formula; symmetry; case; method; remark; result
reaction RhF₆* → RhF₅* + F* on Si-terminated MnP-type RhSi(011) (axes b < a < c) precovered with 12.6 Si per nm²; -; 1.58 nm² surface supercell; r2SCAN+rVV10//rev-vdW-DF2; "the same calculation in rev-vdW-DF2 missed its lab check on clean surfaces' barriers; the surface itself rearranges; the layer rearranges into a higher form than its reference, and a lower one may exist; the search may have missed a lower arrangement of the layer; no saddle was found on the path; further bonds break past the saddle"; highest energy on the proposed pathway, relative to the vapor-phase reactant -8.54 eV
ScCp3 adsorbed on Sc/Si-terminated ScSi(010) (axes c < a < b); -; -; optB88-vdW//rev-vdW-DF2; "the same calculation in rev-vdW-DF2 missed its lab check; an adsorbate's ring lies on the surface, and has nearly left its metal"; binding energy to the surface (negative if bound) -2.09 eV
clean (110) facet of rutile-structured TiO₂; -; reaction Ti(dmae)2* + Hdmae(g) → Ti(dmae)3* + H* (on O) (dmae = 2-dimethylaminoethoxide) at a top Ti atom (originally bonded to 5 O), surface unit cell of 1.15 nm²; r2SCAN+rVV10; "not checked against measurements; a state may be metastable; crowded by its periodic images; sensitive to the slab's thickness"; reaction energy for uptake of the ligand -1.42 eV
wurtzite AlN; P63mc; Mg on Al's site next to S on N's site, in its lowest form at each charge; HSE06 hybrid DFT; not checked against measurements; "change in defect formation energy at -1.5% volumetric strain under hydrostatic deformation, charge state 0 321 meV; change in defect formation energy at +1.5% volumetric strain under hydrostatic deformation, charge state 0 -315 meV; change in defect formation energy at -2% biaxial strain in the (001) plane for charge state 0 722 meV; change in defect formation energy at +2% biaxial strain in the (001) plane for charge state 0 -718 meV; change in defect formation energy at -1% strain under uniaxial stress along [100] for charge state 0, most favorable orientation 126 meV; change in defect formation energy at +1% strain under uniaxial stress along [100] for charge state 0, most favorable orientation -130 meV"
amorphous In-Ga-Zn-O (In:Ga:Zn = 3:2:1); -; "In atom (bonded to 5 O; 3.61 Å from the defect) at an O vacancy holding one H (charge -1; as H on metal; the missing O was bonded to 1 In and 2 Ga; nearest metals Ga at 1.8 Å, In at 2.4 Å, Ga at 2.8 Å, In at 3.4 Å and Ga at 3.5 Å)"; r2SCAN meta-GGA; "such values missed their lab check, which had only other elements; a learned potential made the glass; it may ionize in a larger cell; metals trap two of the electrons, and in HSE06 such forms are almost never as stable as charge +1"; "nuclear quadrupole interaction constant C_Q(¹¹⁵In) 190 MHz; electric-field-gradient (EFG) asymmetry η 0.75"
glassy In₂O₃; -; "In atom (with a share of the trapped electrons; neighbours O at 2.14, 2.20, 2.20, 2.28 and 2.30 Å; nearest metal In at 3.14 Å; 2.22 Å from the defect) at an O vacancy (charge 0; the missing O was bonded to 4 In; nearest metals In at 2.0 Å, In at 2.2 Å, In at 2.5 Å, In at 2.5 Å and In at 3.4 Å)"; HSE06 ΔSCF on r2SCAN geometries; "not checked against measurements; a learned potential made the glass; it may ionize in a larger cell"; XPS chemical shift ΔEb of the In 3d level relative to its mean in the defect-free film -0.58 eV
amorphous In-Ga-Zn-O (In:Ga:Zn = 1:3:6); -; "O atom (bonded to 1 Ga and 3 Zn; 2.73 Å from the defect) at an O vacancy holding one H (charge +1; as H on metal; the missing O was bonded to 1 Ga and 2 Zn; nearest metals Zn at 1.8 Å, Ga at 1.8 Å, Ga at 2.8 Å, Zn at 2.9 Å and Zn at 3.4 Å)"; r2SCAN meta-GGA; "not checked against measurements; a learned potential made the glass; without the cell's charged background, about 0.2 eV higher per unit of positive charge; with the core hole its sign may differ"; "O 1s binding energy shift in the initial-state approximation, relative to the O mean in the pristine film -0.13 eV; O 1s binding energy shift in the initial-state approximation, relative to the same atom without the defect 0.14 eV"
single-layer SiS with the SnS-type structure; -; in a form that is relaxed from a start with the two planes slid opposite ways, and the metals close together between the chalcogens, on the polar form's lattice; DFT (PBEsol); "not checked against measurements; the gap closes away from the polar form, so it's sensitive to the k-mesh; the gap closes, so it's sensitive to the k-mesh"; energy difference ΔE relative to the polar phase -718.83 meV per 4-atom cell
Cp adsorbed on Mo/Si-terminated tetragonal MoSi2(110); -; -; optB88-vdW//rev-vdW-DF2; the same calculation in rev-vdW-DF2 missed its lab check; formation energy ΔEf with respect to gaseous CH₄ and H₂ 4.91 eV
uncovered (110) face of tungsten; -; "O atom (in OH; bonded to H, and to 2 W of the surface; donating an H bond to O) of reacted BuPO3H2 (split into C4H10O2P (on W) and OH (on W)), at a coverage of 0.67/nm²"; RPBE ΔSCF on r2SCAN+rVV10 geometries; "not checked against measurements; other products may be lower"; core-level O 1s binding-energy shift (relative to O bonded to H and P in gaseous BuPO3H2, after adding the adsorbate-free surface's work function) -3.21 eV
In on Si's site near the interface of amorphous SiO2 on amorphous InGaZnO4; -; 2.1 Å into the amorphous SiO2 from interface 2, at a site bonded to 4 O; r2SCAN meta-GGA; "one site in one model; a metastable level in HSE06; includes a wider rearrangement of the stack; involves a charge at which the stack's own anions bond to each other; not converged with the cell's size; the same calculation in HSE06 missed its lab check"; (+1/0) charge transition level above the a-InGaZnO₄ VBM 0.37 eV
amorphous In-Ga-Zn oxide (In:Ga:Zn = 4:1:1); -; In atom (bonded to 5 O at 2.07 to 2.33 Å), defect-free, quenched sample 7; HSE06 on r2SCAN geometries; "such values missed their lab check, which had only other elements; a learned potential made the glass"; nuclear quadrupole interaction constant C_Q(¹¹⁵In) 84 MHz
antiparallel bilayer of H-WTe2 on SnS2 in AbC BaB stacking; -; anion positions in capital letters, lowest plane first, strained to remove the lattice mismatch; rev-vdW-DF2; "not checked against measurements; rough, as the gap is nearly or fully closed; sensitive to the choice of valence shells"; "energy relative to AbC AcA stacking 32.28 meV per unit cell; vertical separation between the closest atomic planes of neighboring layers 3.267 Å"
Ti substituting for Si at the Σ11 (113)[1-10] symmetric tilt grain boundary in fluorite NiSi2; -; one solute atom per 0.72 nm²; r2SCAN meta-GGA; "not checked against measurements; the cut leaves faces that lie above the crystal's plain ones"; "change in ideal work of separation per segregant atom, Rice-Wang thermodynamic model, segregant at its most favourable site on either fracture surface (negative if embrittling) 1.26 eV; areal change in separation energy caused by the solute, for the most favorable site on either fracture surface 0.28 J/m^2; segregation energy at the free surface for the solute in its preferred site on either fracture surface, zero at a substitutional site in bulk NiSi₂ (negative = segregates) -0.07 eV"
reaction HfCpNCl* → HfNCl* + (Cp)* on Hf/N-terminated HfN(100); -; -; optB88-vdW//rev-vdW-DF2; this method puts whole depositions too far uphill; ΔrE for separately adsorbed species 0.41 eV
reactant complex of the gas-phase oxidative addition Cu(acac) + SiH2Cl2 → Cu(SiH2Cl)(acac)Cl; -; "singlet; acac: acetylacetonate"; ωB97X-D3(BJ); -; "S − S(separated reactants) at 298 K and 1 bar -169.9 J/(mol K); r(O–Si) for the extra bond linking the two reactants 1.95 Å; MBO(O–Si) for the additional bond between reactants 1 and 2 0.48; Hirshfeld charge of the first reactant fragment 0.18 e"